{"formula": "Ge2 Sb1 Sc1 Te5", "sg": "P3m1", "case": "neutral Te vacancy (next to 3 Ge and 3 Sc), calculated in a cell of 36 atoms", "xc": "rev-vdW-DF2", "average nearest-neighbor outward relaxation at the defect site [Å]": -0.193, "largest atomic shift in the host crystal [Å]": 0.555}
{"formula": "wurtzite AlN", "sg": "P63mc", "case": "neutral N-on-Al antisite, 36-atom cell", "xc": "DFT-LDA", "average nearest-neighbor outward relaxation at the defect site [Å]": 0.024, "largest atomic shift in the host crystal [Å]": 0.209}
{"formula": "HfZrO4", "sg": "P21/m", "case": "neutral Hf vacancy, 24-atom cell", "xc": "DFT (PBE)", "average nearest-neighbor outward relaxation at the defect site [Å]": 0.205, "largest atomic shift in the host crystal [Å]": 0.480}
{"formula": "MgZn5O6", "sg": "R3", "case": "neutral O vacancy (site 4 of 4), 24-atom cell", "xc": "DFT (PBEsol)", "average nearest-neighbor outward relaxation at the defect site [Å]": -0.204, "largest atomic shift in the host crystal [Å]": 0.268}
{"formula": "Mo1 Si8 W3", "sg": "Cmmm", "case": "neutral Si vacancy (next to 3 Mo, 5 Si and 2 W), calculated in a cell of 36 atoms", "xc": "DFT (PBE)", "average nearest-neighbor outward relaxation at the defect site [Å]": -0.026, "largest atomic shift in the host crystal [Å]": 0.163}
{"formula": "Ir1 Ru5", "sg": "R32", "case": "neutral Ru vacancy (next to 3 Ir and 9 Ru), calculated in a cell of 24 atoms", "xc": "r2SCAN meta-GGA", "average nearest-neighbor outward relaxation at the defect site [Å]": -0.024, "largest atomic shift in the host crystal [Å]": 0.048}
{"formula": "Bi2 Ge1 S7 Sb2", "sg": "P3m1", "case": "neutral Ge-on-S antisite (site 7 of 7), calculated in a cell of 36 atoms", "xc": "rVV10", "average nearest-neighbor outward relaxation at the defect site [Å]": -0.077, "largest atomic shift in the host crystal [Å]": 0.233}
{"formula": "Ge7 Si3 Sn2", "sg": "P3m1", "case": "neutral Sn vacancy (next to 4 Ge), calculated in a cell of 36 atoms", "xc": "DFT (PBE)", "average nearest-neighbor outward relaxation at the defect site [Å]": -0.486, "largest atomic shift in the host crystal [Å]": 0.627}